Calculations on Nb2 Ti1 [P6_3/mmc, #194] with PBEsol yield a DOS near EF (about ±0.4 eV) of 1.200 states/eV per atom and a largest normal-mode wavenumber at the simulation cell's Brillouin-zone center of 280.4 cm-1.
Calculations on Ag1 Ba2 Co1 N1 [P4/mmm, #123] with HISS yield a DOS near EF (about ±0.4 eV) of 0.407 states/eV per atom.